Computed values

1. D019 Co$_3$Pt [P6$_3$/mmc]: r2SCAN shear modulus 97 GPa, elastic modulus (E) 256 GPa
2. Zr3Cd2B4 [R3m]: r2SCAN shear modulus 73.2 GPa, elastic modulus (E) 186 GPa
3. manganese(III) sulfate [P$\bar{1}$]: r2SCAN+U+rVV10 shear modulus 30 GPa, elastic modulus (E) 76 GPa
4. Cs$_2$Cu$_3$SbF$_{11}$ [Cm]: r2SCAN+U shear modulus 18 GPa, elastic modulus (E) 46 GPa
5. CdGe$_2$VO$_6$ [R3]: r2SCAN+U shear modulus 81 GPa, elastic modulus (E) 213 GPa
6. chalcopyrite-type zinc silicon phosphide: LAK shear modulus 62 GPa, elastic modulus (E) 153 GPa
7. GeV$_2$O$_5$ [C2/c]: r2SCAN shear modulus 99 GPa, elastic modulus (E) 258 GPa
8. SrY$_2$S$_4$ [C2/m]: r2SCAN shear modulus 29 GPa, elastic modulus (E) 73 GPa
9. ScNi$_2$Pd$_4$ [Cmmm]: PBEsol shear modulus 69 GPa, elastic modulus (E) 184 GPa
10. AuGeSb [P213]: r2SCAN+D4 shear modulus 36 GPa, elastic modulus (E) 95 GPa
11. Pd$_3$Si [P4$_2$/n]: r2SCAN shear modulus 39 GPa, elastic modulus (E) 109 GPa
12. LiScO2 [I41/amd]: r2SCAN shear modulus 87 GPa, elastic modulus (E) 214 GPa
13. Co3Ni [I4/mmm]: r2SCAN shear modulus 102 GPa, elastic modulus (E) 265 GPa
14. NiTi$_2$S$_4$ [C2/m]: r2SCAN shear modulus 57 GPa, elastic modulus (E) 138 GPa
15. Mn$_4$Fe$_6$O$_{15}$ [C2/c]: r2SCAN+U shear modulus 82 GPa, elastic modulus (E) 217 GPa
16. TaOsC [P3]: r2SCAN shear modulus 173.7 GPa, elastic modulus (E) 444 GPa
17. Na2Li2AgCl5 [Immm]: r2SCAN shear modulus 17 GPa, elastic modulus (E) 43 GPa
18. FeAlRh$_2$O$_6$ [R3]: r2SCAN+U shear modulus 98 GPa, elastic modulus (E) 258 GPa
19. Co$_2$FeOsO$_6$ [R3]: r2SCAN+U shear modulus 78 GPa, elastic modulus (E) 208 GPa
20. CaMn$_3$Pt$_2$ [P6/mmm]: r2SCAN shear modulus 51 GPa, elastic modulus (E) 129 GPa
21. aluminum phosphate [P2$_1$/c]: r2SCAN shear modulus 19 GPa, elastic modulus (E) 39 GPa [experiment: AlPO4 (berlinite, P3121): shear modulus = 33 GPa (single crystal, 298 K, isotropic average)]
22. FeRhAl2 [P4/mmm]: PBEsol shear modulus 117 GPa, elastic modulus (E) 295 GPa
23. K$_3$Mg$_3$Co$_5$Te$_4$O$_{24}$ [P312], no spin: r2SCAN+rVV10 shear modulus 32 GPa, elastic modulus (E) 81.1 GPa
24. NbMn$_6$Os$_3$ [R32]: r2SCAN shear modulus 68 GPa, elastic modulus (E) 176 GPa